DFT results

copper magnesium tin telluride Cu$_{2}$MgSnTe$_{4}$ (I$\bar{4}$2m), temperature: 300, mass of: Mg, mass: 65.4 | Boltzmann equation in PET-MAD, on a structure that the potential relaxed and DFT didn't, with Mg's mass set to 65.4 | relative coherence contribution to the lattice thermal conductivity at 300 K (BTE, machine-learned potential, mass of one element modified): 1.21 % | MLP-BTE ratio of four-phonon to total scattering for heat-conducting modes at T = 300 K, with the mass of one atomic species altered: 16.2 % | Λ$_{50}$ at 300 K (phonon BTE, MLIP, mass of one element changed): 97.9 nm | κ$_{L}$ along a at 300 K (MLIP + BTE, one element's mass changed): 6.98 W/(m·K) | lattice thermal conductivity along the b axis at 300 K from the Boltzmann transport equation using a machine-learning potential with the atomic mass of one element changed: 6.98 W/(m·K) | c-axis κ$_{L}$ at 300 K (MLIP, phonon BTE, one element's mass modified): 5.94 W/(m·K)